With HSE06, we obtain for Li on Zr's site in ZrSiO4 (space group I41/amd) (remark: the host's gap may be too narrow) a transition level (+/-) above E_v of 1.15 eV, a transition level (+/-) below E_c of 5.31 eV, a transition level (-/3-) above E_v of 1.70 eV and a transition level (-/3-) below E_c of 4.76 eV.
Calculations on the etch step (*Si)3Si(OH) + H2O(g) + H2O(g) → (*Si)2Si(OH)2 + *SiH + H2O(g) (H2O breaking the Si-Si back bond, with a second H2O as the proton's relay) on OH-passivated Si(111) with one OH per outermost Si atom (1.15 nm² surface cell) with rev-vdW-DF2//r²SCAN+rVV10 (remark: not checked against measurements) yield a total adsorption energy of the two co-adsorbed reactants (negative for exothermic adsorption) of -1.69 eV, a relative energy of the separated products (separated reactants = 0) of -0.28 eV, a reaction energy ΔE at the most favourable site found (isolated reactants to isolated products) of -0.45 eV and an energy of reaction from infinitely separated reactants to surface-bound products prior to desorption of -1.05 eV.
With RPBE on rescaled r²SCAN geometries, we obtain for interstitial chlorine (Cl_i) in V (space group Im-3m) (at 1 bar Cl2, assuming no compound formation) (remark: not checked against measurements; run without spin, though r2SCAN would give the crystal moments) a base-10 logarithm of the solid solubility of chlorine at 100 °C in atoms per matrix atom of -24.7, a base-10 logarithm of the solid solubility of chlorine at 400 °C in atoms per matrix atom of -15.8 and a base-10 logarithm of the solid solubility of chlorine at 800 °C in atoms per matrix atom of -11.6.
With r²SCAN+rVV10, we obtain for SiF4 on clean GaAs(110) (associative (non-dissociative) adsorption at 0.74 nm⁻²) a surface deformation energy of 0.01 eV, an adsorbate contribution to the deformation energy of 0.01 eV, an adsorbate-surface interaction energy E_int at the adsorbed geometry of -0.41 eV, a dispersion component of the adsorption energy from the nonlocal correlation functional of -0.20 eV, a ZPE change on adsorption of 0.01 eV and an ω_max of the adsorbate (harmonic) of 1026 cm⁻¹.
With r²SCAN, we obtain for a Ga atom (bonded to 4 O; 3.84 Å from the defect) at an O vacancy (charge 0; the missing O was bonded to 2 In and 2 Ga; nearest metals Ga at 1.0 Å, Ga at 2.2 Å, In at 2.2 Å, In at 2.8 Å and Ga at 3.2 Å) in amorphous In-Ga oxide (In:Ga = 1:5) (remark: such values missed their lab check; a learned potential made the glass; the sign means little, as η is near 1) a NQCC C_Q for Ga-71 of 21.2 MHz and an electric field gradient asymmetry parameter of 0.93.
Calculations on gold on the zirconium site (Au_Zr) in ZrC (space group Fm-3m) (chemical potentials bounded by the elemental phases or spontaneous vacancy formation, competing compounds not considered) with PBEsol on r²SCAN geometries (remark: not checked against measurements) yield a defect formation energy of dissolved Au, Zr-rich chemical potentials, bulk Au reference of 5.98 eV and a defect formation energy of dissolved Au, C-rich chemical potentials, bulk Au reference of 5.01 eV.
Calculations on Ge on Si's site near the interface of SiO2 on Si0.75Ge0.25(110) strained to Si (0.6 Å into the amorphous SiO2 from interface 1, at a site bonded to 4 O, Fermi level at the VBM of Si0.75Ge0.25, against Ge and Si) with HISS (remark: one site in one model; not checked against measurements) yield an E^f (q = 0) of 3.31 eV.
With RPBE//rev-vdW-DF2, we obtain for the reaction N2H4* → 2 NH2* on Ru(10-15) precovered with 5.9 C2H5 per nm² (1.35 nm² cell) (remark: the layer has a lower arrangement that the search missed; the layer rearranges into a higher form than its reference, and a lower one may exist; the search may have missed a lower arrangement of the layer) a reverse E_a relative to isolated adsorbed products of 2.63 eV and a difference in gas-referenced transition-state energy between the covered and clean surfaces (covered − clean) of 1.83 eV.
Calculations on the nitrogen self-interstitial (N_i) in wurtzite AlN (space group P63mc) (net magnetization 1 μB (q = +2), 2 μB (q = +1)) with HISS yield a mass-weighted displacement ΔQ between charge states +2 and +1 of 2.68 amu^½ Å and a maximum displacement of any atom between the q = +2 and q = +1 geometries of 0.36 Å.
Calculations on the band of the bend of OH bonded to Al (mixed with the motion of the slab's own bonds; the lower in wavenumber of 2 such; one mode per cell) at the reacting site before the step Al-O-H* + HfCl4 → Al-O-HfCl3* + HCl (earlier: AlMe3 monomer binds at O-H and loses Me as CH4, then H2O replaces the grafted group's Me with OH, releasing CH4 (twice)) on hydroxylated (101) face of α-cristobalite SiO2 with 4.9 OH nm⁻² present as single silanols (cell area 1.6 nm²) with GGA-PBEsol (remark: not checked against measurements; less sure, as it couples to atoms that were held) yield an absolute IR intensity A per cell (E-field perpendicular to the surface) of 0.1 km/mol.
With HSE06 on r²SCAN geometries, we obtain for an O atom (bonded to 3 In and 1 Zn; 3.62 Å from the defect) at interstitial H (charge -1; as a hydroxyl; nearest metals In at 2.2 Å, In at 2.5 Å, Zn at 2.5 Å, In at 2.9 Å and Zn at 3.2 Å) in a-In-Zn-O (cation ratio In:Zn = 2:1) (remark: such values missed their lab check; a learned potential made the glass; it may ionize in a larger cell; metals trap two of the electrons, and in HSE06 such forms are almost never as stable as charge +1) a ¹⁷O quadrupole coupling constant (C_Q) of 2.63 MHz.
With GGA-PBEsol, we obtain for zinc-blende-type GaN alloyed with Mg and Sn at cation fractions of 12.5% and 12.5%, respectively (cell and ions relaxed to zero stress, single Ga36Mg6Sn6N48 SQS cell) (remark: not checked against measurements) a lattice parameter a of 4.577 Å.
With r²SCAN + T-matrix and Boltzmann transport, we obtain for calcium on a lattice site (Ca_C) in diamond (C) (N_defect = 1E+20 cm-3, zero defect charge) (remark: this method missed its lab check; rough, as its electronic state depends on the k-points; sensitive to a small gap between the defect's levels) an average rate of phonon scattering by defects at 4 THz from bond-stiffness changes alone of 1.1 ns⁻¹, an average rate of phonon scattering by defects at 6 THz from bond-stiffness changes alone of 7.3 ns⁻¹, an average rate of phonon scattering by defects at 8 THz from bond-stiffness changes alone of 47 ns⁻¹, an average rate of phonon scattering by defects at 12 THz from bond-stiffness changes alone of 190 ns⁻¹, an average rate of phonon scattering by defects at 16 THz from bond-stiffness changes alone of 190 ns⁻¹ and an average rate of phonon scattering by defects at 24 THz from bond-stiffness changes alone of 140 ns⁻¹.
Calculations on the strontium-carbon pair (Sr_Zr–C_O) in baddeleyite (ZrO2) (charge +2, on the O site with 3 Zr at 2.05 to 2.16 Å, atom: C with 2 O at 1.31 to 1.32 Å and 2 Zr at 2.36 to 2.64 Å, part of the defect) with r²SCAN ΔSCF (remark: such values missed their lab check) yield an initial-state component of the C 1s XPS chemical shift, referenced to the carbon interstitial in the +4 charge state of -3.42 eV.
Calculations on a Cl atom (bonded to 3 Ir of the surface) of the adsorbed product of the step MoCl4* → MoCl3* + Cl* (earlier: MoCl5 dissociates at its bond to Cl) on pristine Ir(111) (θ = 0.98 nm⁻²) with r²SCAN ΔSCF on r²SCAN+rVV10 geometries (remark: its lab check passed, but had no case like this; the product may have lower forms) yield a Cl 2p3/2 binding energy (referenced to the Fermi level, calibrated to one measured line) of 198.64 eV.
Calculations on an O atom (bonded to 1 In and 2 Ga at 1.87 to 2.14 Å) in a-In-Ga-O (cation ratio In:Ga = 1:1) (quenched structure 7, no defects) with HSE06 on r²SCAN geometries (remark: such values missed their lab check; a learned potential made the glass) yield a ¹⁷O quadrupole coupling constant (C_Q) of 3.96 MHz.
Calculations on a Zn atom (bonded to 4 O; 4.00 Å from the defect) at an O vacancy (charge +2; the missing O was bonded to 2 In and 1 Zn; nearest metals In at 2.4 Å, In at 2.4 Å, Zn at 2.7 Å, Zn at 3.0 Å and Zn at 3.4 Å) in a-In-Zn-O (cation ratio In:Zn = 1:3) with r²SCAN (remark: such values missed their lab check; a learned potential made the glass) yield a C_Q(⁶⁷Zn) of 22.0 MHz and an electric field gradient asymmetry parameter of 0.12.
With r²SCAN+rVV10, we obtain for the band of the skeletal bend at C bonded to O and Ru (mixed with the symmetric Ru-C stretch of C bonded to O and Ru; skeletal bend at Ru bonded to three Al and six C; the highest in wavenumber of 3 such; 2 modes per cell) at the reacting site after the step Ru(dmbd)(CO)3 → Ru(dmbd)(CO)2* + CO* (dmbd = 2,3-dimethylbutadiene) on bare Al(111) surface (cell area 1.1 nm²) (remark: such values missed their lab check in r2SCAN+rVV10; the product may have lower forms) a harmonic vibrational frequency (intensity-weighted average) of 530 cm⁻¹ and a harmonic vibrational frequency upon H-to-D isotopic substitution of 525 cm⁻¹.
Calculations on an O atom (bonded to 2 In and 2 Zn; 2.41 Å from the defect) at interstitial H (charge -1; as H on metal; nearest metals Zn at 1.8 Å, In at 1.9 Å, In at 2.3 Å, Zn at 2.8 Å and Zn at 3.2 Å) in a-In-Zn-O (cation ratio In:Zn = 1:2) with HSE06 on r²SCAN geometries (remark: such values missed their lab check; a learned potential made the glass; usually not the lowest form at this charge; includes a lasting rearrangement of the glass) yield a ¹⁷O quadrupole coupling constant (C_Q) of 2.90 MHz.
Calculations on the reaction ScCp3* → Sc(cyclo[CCHCHCHCH])Cp2* + H* on Al/Sc-terminated Al3Sc(111) precovered with 3.4 C2H5 per nm² (surface cell area 2.03 nm²) with RPBE//rev-vdW-DF2 (remark: the surface itself rearranges; the layer rearranges into a higher form than its reference, and a lower one may exist; any barrier to entering the layer is left out) yield an E_a,app (from the gas-phase reactant) of 2.13 eV.
Calculations on Ag on Ga's site in β-Ga2O3 (space group C2/m) (charge 0, spin 1, on the Ga site with 6 O at a mean 2.00 Å, about Cs symmetry, nucleus: Ag with 6 O at 2.08 to 2.18 Å, part of the defect and with the most spin) with r²SCAN on HSE06 geometries yield a net spin within the atom's Voronoi cell of 0.815 electrons.
Calculations on interstitial lithium (Li_i) in TaB2 (space group P6/mmm) with optB86b-vdW on r²SCAN geometries (remark: not checked against measurements; it pushes an atom of B off its site) yield a Li defect formation energy (reference: elemental bulk Li) of 5.79 eV.
Calculations on the reaction Al(EtCp)(CH3)* → Al(EtCp)* + CH3* on Al/Ru-terminated RuAl(110) with optB88-vdW//rev-vdW-DF2 (remark: the same calculation in rev-vdW-DF2 missed its lab check; an adsorbate's ring lies on the surface, and has nearly left its metal) yield an activation barrier relative to the adsorbed reactant of 0.57 eV.
Calculations on lanthanum on the titanium site (La_Ti) in RuTi (space group Pm-3m) (chemical potentials bounded by the elemental phases or spontaneous vacancy formation, competing compounds not considered) with optB86b-vdW on r²SCAN geometries (remark: not checked against measurements) yield a defect formation energy of dissolved La, Ru-rich chemical potentials, bulk La reference of 2.01 eV and a defect formation energy of dissolved La, Ti-rich chemical potentials, bulk La reference of 3.54 eV.
Calculations on an H atom (neighbours Ga at 1.62 Å (which has 3 O), Ga at 1.79 Å (4 O); nearest O at 2.60 and 2.60 Å) at an O vacancy holding one H (charge -1; as H on metal; the missing O was bonded to 1 In and 3 Ga; nearest metals Ga at 1.4 Å, Ga at 2.0 Å, Ga at 2.3 Å, In at 3.1 Å and Ga at 3.3 Å) in amorphous In-Ga oxide (In:Ga = 1:2) with r²SCAN (remark: such values missed their lab check, which had only other elements; a learned potential made the glass; metals trap two of the electrons, and in HSE06 such forms are almost never as stable as charge +1) yield a ²H NMR quadrupolar coupling parameter C_Q of 0.094 MHz and an electric field gradient asymmetry parameter of 0.11.
Calculations on 4L GaSe (AbbA BccB CaaC AccA stacking) (registry given bottom first, anions in caps) with rev-vdW-DF2 (remark: not checked against measurements; sensitive to the choice of valence shells) yield a Δz between the facing atomic planes of layers 1 and 2 (bottom layer = 1) of 3.214 Å, a Δz between the facing atomic planes of layers 2 and 3 (bottom layer = 1) of 3.211 Å and a Δz between the facing atomic planes of layers 3 and 4 (bottom layer = 1) of 3.255 Å.
Calculations on the reaction Ta(CH3)3Cl2* → Ta(CH2)(CH3)2Cl2* + H* on Si-terminated TaSi2(10-12) precovered with 6.5 I per nm² (1.53 nm² cell) with r²SCAN+rVV10//rev-vdW-DF2 (remark: the same calculation in rev-vdW-DF2 missed its lab check on clean surfaces' barriers; the surface itself rearranges; the layer rearranges into a higher form than its reference, and a lower one may exist; the search may have missed a lower arrangement of the layer; it binds differently on the clean surface) yield a difference in gas-referenced transition-state energy between the covered and clean surfaces (covered − clean) of 2.58 eV.
With ωB97X-D3(BJ), we obtain for the reactant complex of the gas-phase oxidative addition Pt(CH3)2(CO) + CH3OH → PtH(CH3O)(CH3)2(CO) (singlet) a ΔS with respect to the free reactants at 298 K and 1 bar of -159.3 J/(mol K) and a Σq_Hirshfeld (atoms of reactant 1) of -0.17 e.
Calculations on a random distribution of Ru on the Ti sublattice of TiSi2 (space group Fddd) (9% of Ti sites, equivalent to 2.9 per 100 total lattice sites, no thermal vibrations, isotropic average) with r²SCAN + Kubo-Greenwood on PBEsol geometries yield a residual resistivity ρ_0 of 94.7 μΩ·cm and a specific residual resistivity of the defects ρ_0/c of 33 μΩ cm per % of sites.
With harmonic transition-state theory on r²SCAN+rVV10//rev-vdW-DF2, we obtain for the reaction Mo(CH2CHCH2)Cp(CO)2* → Mo(cyclo[CCHCHCHCH])(CH2CHCH2)(CO)2* + H* on Mo(110) precovered with 4.6 NH per nm² (surface cell area 1.75 nm²) (remark: the same calculation in rev-vdW-DF2 missed its lab check on clean surfaces' barriers; the barrier may be too high, as the path starts above the reactants' lowest state; may be too fast, as any rise to the separated fragments isn't counted) a log₁₀ of the forward rate constant k_f (s⁻¹) at 200 °C of -2.8, a log₁₀ of the forward rate constant k_f (s⁻¹) at 300 °C of 0.0, a log₁₀ of the forward rate constant k_f (s⁻¹) at 400 °C of 1.9 and a base-10 logarithm of the reaction probability per incident gas molecule at 300 °C, if not blocked by the layer of 0.0.
Calculations on bismuth on the selenium site (Bi_Se) in MgZn7Se8 (space group F-43m) (ordered alloy, 16e site, CN = 4 (Zn), mean bond 2.47 Å) with HSE06 (remark: not checked against measurements) yield a lower end of the stable charge-state range of -1 e.
With HISS, we obtain for Ga on Hf's site next to a vacancy of O in HfZrO4 (space group Pc) (on the O site with 2 Hf + 1 Zr neighbours at a mean 2.11 Å, net spin 1 μB at charge +2 and 0 μB at charge +1) (remark: the host also self-traps holes; such values missed their lab check) an E_opt (vertical), hole photoionization to the valence band from charge +2 of 2.65 eV.